single Co adatom on Cu(111) with 0.25 ML Sn substituted into the top layer
functional: transition-state theory on PBEsol with r2SCAN+rVV10's prefactor
remark: not checked against measurements; the added element's arrangement is assumed
hop frequency per pathway in the easiest direction at 25 °C: 53000 s⁻¹
hop frequency per pathway in the easiest direction at 100 °C: 1.9e+06 s⁻¹
hop frequency per pathway in the easiest direction at 250 °C: 1.1e+08 s⁻¹
hop frequency per pathway in the easiest direction at 400 °C: 1.1e+09 s⁻¹

one Ag atom adsorbed on the Ru(0001) slab with an applied equibiaxial tensile strain of 3%
functional: transition-state theory on r2SCAN+rVV10
remark: not checked against measurements; only a scale, as the barrier is under 3 kT
hop frequency per pathway in the easiest direction at 100 °C: 1e+11 s⁻¹
hop frequency per pathway in the easiest direction at 250 °C: 2.1e+11 s⁻¹
hop frequency per pathway in the easiest direction at 400 °C: 3.1e+11 s⁻¹

Ni/Mo(110) (single adatom, 3% biaxial compression)
functional: transition-state theory on r2SCAN+rVV10
remark: not checked against measurements
hop frequency per pathway in the easiest direction at 25 °C: 97000 s⁻¹
hop frequency per pathway in the easiest direction at 100 °C: 2.8e+06 s⁻¹
hop frequency per pathway in the easiest direction at 250 °C: 1.3e+08 s⁻¹
hop frequency per pathway in the easiest direction at 400 °C: 1.1e+09 s⁻¹

isolated Cr atom on a single MoTe₂ layer
functional: transition-state theory on rev-vdW-DF2 with r2SCAN+rVV10's prefactor
remark: the same calculation in r2SCAN+rVV10 missed its lab check on barriers; a closer site of lower spin may have been missed
hop frequency per pathway in the easiest direction at 25 °C: 1.2e+09 s⁻¹
hop frequency per pathway in the easiest direction at 100 °C: 6.4e+09 s⁻¹
hop frequency per pathway in the easiest direction at 250 °C: 4.2e+10 s⁻¹
hop frequency per pathway in the easiest direction at 400 °C: 1.2e+11 s⁻¹

Fe monomer on Hf(0001)
functional: transition-state theory on r2SCAN+rVV10 with PBEsol's prefactor
remark: this method missed its lab check on barriers; the search for paths was incomplete; the adatom is metastable, as it's lower once it enters or rearranges the surface; functionals disagree on its spin; the slab's magnetism may be an artefact
hop frequency per pathway in the easiest direction at 25 °C: 3.1e+11 s⁻¹

one Mn atom adsorbed on the Pt(111) slab with an applied equibiaxial tensile strain of 1.5%
functional: transition-state theory on r2SCAN+rVV10 with PBEsol's prefactor
remark: not checked against measurements; the slab's magnetism may be an artefact
hop frequency per pathway in the easiest direction at 25 °C: 8.1e+09 s⁻¹
hop frequency per pathway in the easiest direction at 100 °C: 2.6e+10 s⁻¹
hop frequency per pathway in the easiest direction at 250 °C: 9.8e+10 s⁻¹

isolated F atom on a single MoSe₂ layer
functional: transition-state theory on rev-vdW-DF2 with r2SCAN+rVV10's prefactor
remark: the same calculation in r2SCAN+rVV10 missed its lab check on barriers
hop frequency per pathway in the easiest direction at 25 °C: 6.4e+09 s⁻¹
hop frequency per pathway in the easiest direction at 100 °C: 2.6e+10 s⁻¹
hop frequency per pathway in the easiest direction at 250 °C: 1.3e+11 s⁻¹
hop frequency per pathway in the easiest direction at 400 °C: 3.3e+11 s⁻¹

Rh monomer on Ni(111)
functional: transition-state theory on r2SCAN+rVV10 with RPBE's prefactor
remark: this method missed its lab check on barriers; only a scale, as the barrier is under 3 kT
hop frequency per pathway in the easiest direction at 25 °C: 2.2e+11 s⁻¹
hop frequency per pathway in the easiest direction at 100 °C: 3.4e+11 s⁻¹

Pt/Ti(0001) (single adatom, 3% biaxial compression)
functional: transition-state theory on PBEsol
remark: not checked against measurements; probably depends on the cell's size; the program warned about an electronic state; the clean slab's structure differs between functionals
hop frequency per pathway in the easiest direction at 25 °C: 5.2e+07 s⁻¹
hop frequency per pathway in the easiest direction at 100 °C: 4.3e+08 s⁻¹
hop frequency per pathway in the easiest direction at 250 °C: 4.8e+09 s⁻¹
hop frequency per pathway in the easiest direction at 400 °C: 1.8e+10 s⁻¹

one V adatom on a θ-TaN(0001) slab whose next N layer is wholly NH
functional: transition-state theory on rev-vdW-DF2
remark: the same calculation in r2SCAN+rVV10 missed its lab check on barriers; an idealized termination
hop frequency per pathway in the easiest direction at 25 °C: 7.4e-17 s⁻¹
hop frequency per pathway in the easiest direction at 100 °C: 5.4e-11 s⁻¹
hop frequency per pathway in the easiest direction at 250 °C: 0.00026 s⁻¹
hop frequency per pathway in the easiest direction at 400 °C: 1.3 s⁻¹

F monomer on Zn(0001)
functional: transition-state theory on r2SCAN+rVV10
remark: this method missed its lab check on barriers; only a scale, as the barrier is under 3 kT
hop frequency per pathway in the easiest direction at 25 °C: 2.8e+11 s⁻¹
hop frequency per pathway in the easiest direction at 100 °C: 4.7e+11 s⁻¹
hop frequency per pathway in the easiest direction at 250 °C: 8.6e+11 s⁻¹
hop frequency per pathway in the easiest direction at 400 °C: 1.2e+12 s⁻¹

a single Cr adatom on Ta(100)
functional: transition-state theory on r2SCAN+rVV10
remark: this method missed its lab check on barriers; functionals disagree on its spin
hop frequency per pathway in the easiest direction at 25 °C: 3.2e-05 s⁻¹
hop frequency per pathway in the easiest direction at 100 °C: 0.083 s⁻¹
hop frequency per pathway in the easiest direction at 250 °C: 650 s⁻¹
hop frequency per pathway in the easiest direction at 400 °C: 93000 s⁻¹

a single Y adatom on Rh(110)
functional: transition-state theory on RPBE with PBEsol's prefactor
remark: the same calculation in r2SCAN+rVV10 missed its lab check on barriers; only a scale, as the barrier is under 3 kT
hop frequency per pathway in the easiest direction at 100 °C: 7.2e+10 s⁻¹
hop frequency per pathway in the easiest direction at 250 °C: 1.6e+11 s⁻¹
hop frequency per pathway in the easiest direction at 400 °C: 2.4e+11 s⁻¹

isolated Pd adatom on TiN(111) with O adsorbed at full coverage on the would-be N sites of the next layer
functional: transition-state theory on RPBE with r2SCAN+rVV10's prefactor
remark: the same calculation in r2SCAN+rVV10 missed its lab check on barriers; an idealized termination
hop frequency per pathway in the easiest direction at 25 °C: 1.4e+10 s⁻¹
hop frequency per pathway in the easiest direction at 100 °C: 3.3e+10 s⁻¹

a single In adatom on bare AlN(10-10)
functional: transition-state theory on rev-vdW-DF2 with r2SCAN+rVV10's prefactor
remark: the same calculation in r2SCAN+rVV10 missed its lab check on barriers; only a scale, as the barrier is under 3 kT
hop frequency per pathway in the easiest direction at 100 °C: 8.9e+10 s⁻¹
hop frequency per pathway in the easiest direction at 250 °C: 2e+11 s⁻¹
hop frequency per pathway in the easiest direction at 400 °C: 3.2e+11 s⁻¹

single Al adatom on Si(100)-(2×1), with one OH and one H on each dimer, and every OH on the same side of the row
functional: transition-state theory on HSE06//r2SCAN+rVV10 with r2SCAN+rVV10's prefactor
remark: the same calculation in r2SCAN+rVV10 missed its lab check on barriers; the adatom is only metastable, as it can react with the surface; may depend on the cell and k-mesh
hop frequency per pathway in the easiest direction at 25 °C: 1600 s⁻¹
hop frequency per pathway in the easiest direction at 100 °C: 140000 s⁻¹
hop frequency per pathway in the easiest direction at 250 °C: 2.3e+07 s⁻¹
hop frequency per pathway in the easiest direction at 400 °C: 4e+08 s⁻¹

single silver adatom on a bare InAs(110) surface
functional: transition-state theory on PBEsol with r2SCAN+rVV10's prefactor
remark: the same calculation in r2SCAN+rVV10 missed its lab check on barriers; only a scale, as the barrier is under 3 kT
hop frequency per pathway in the easiest direction at 250 °C: 8.5e+10 s⁻¹
hop frequency per pathway in the easiest direction at 400 °C: 1.6e+11 s⁻¹

W monomer on Nb(110)
functional: transition-state theory on r2SCAN+rVV10
remark: this method missed its lab check on barriers
hop frequency per pathway in the easiest direction at 25 °C: 540 s⁻¹
hop frequency per pathway in the easiest direction at 100 °C: 42000 s⁻¹
hop frequency per pathway in the easiest direction at 250 °C: 6.2e+06 s⁻¹
hop frequency per pathway in the easiest direction at 400 °C: 9.8e+07 s⁻¹

single gold adatom on a bare TaC(100) surface
functional: transition-state theory on r2SCAN+rVV10
remark: this method missed its lab check on barriers; only a scale, as the barrier is under 3 kT
hop frequency per pathway in the easiest direction at 25 °C: 7.5e+10 s⁻¹
hop frequency per pathway in the easiest direction at 100 °C: 1.3e+11 s⁻¹
hop frequency per pathway in the easiest direction at 250 °C: 2.5e+11 s⁻¹
hop frequency per pathway in the easiest direction at 400 °C: 3.6e+11 s⁻¹

one Ni atom adsorbed on the Ag(111) slab with an applied equibiaxial tensile strain of 1.5%
functional: transition-state theory on r2SCAN+rVV10
remark: not checked against measurements; only a scale, as the barrier is under 3 kT
hop frequency per pathway in the easiest direction at 25 °C: 1.1e+11 s⁻¹
hop frequency per pathway in the easiest direction at 100 °C: 2e+11 s⁻¹
hop frequency per pathway in the easiest direction at 250 °C: 4e+11 s⁻¹
hop frequency per pathway in the easiest direction at 400 °C: 5.7e+11 s⁻¹

Pt/Al(111) (single adatom, 1.5% biaxial compression)
functional: transition-state theory on RPBE with r2SCAN+rVV10's prefactor
remark: not checked against measurements; only a scale, as the barrier is under 3 kT
hop frequency per pathway in the easiest direction at 250 °C: 2.5e+11 s⁻¹
hop frequency per pathway in the easiest direction at 400 °C: 4.1e+11 s⁻¹

single Co adatom on bare rutile TiO2(110)
functional: transition-state theory on PBEsol with r2SCAN+rVV10's prefactor
remark: the same calculation in r2SCAN+rVV10 missed its lab check on barriers; the adatom is metastable, as it's lower once it enters or rearranges the surface; depends on the slab's thickness
hop frequency per pathway in the easiest direction at 25 °C: 200 s⁻¹
hop frequency per pathway in the easiest direction at 100 °C: 24000 s⁻¹
hop frequency per pathway in the easiest direction at 250 °C: 5.5e+06 s⁻¹
hop frequency per pathway in the easiest direction at 400 °C: 1.1e+08 s⁻¹

single hafnium adatom on a bare NiAl(110) surface
functional: transition-state theory on RPBE with r2SCAN+rVV10's prefactor
remark: the same calculation in r2SCAN+rVV10 missed its lab check on barriers
hop frequency per pathway in the easiest direction at 25 °C: 840 s⁻¹
hop frequency per pathway in the easiest direction at 100 °C: 74000 s⁻¹
hop frequency per pathway in the easiest direction at 250 °C: 1.2e+07 s⁻¹
hop frequency per pathway in the easiest direction at 400 °C: 2.1e+08 s⁻¹

Ag/W(110) (single adatom, 1.5% biaxial compression)
functional: transition-state theory on RPBE with r2SCAN+rVV10's prefactor
remark: not checked against measurements; only a scale, as the barrier is under 3 kT
hop frequency per pathway in the easiest direction at 400 °C: 4e+10 s⁻¹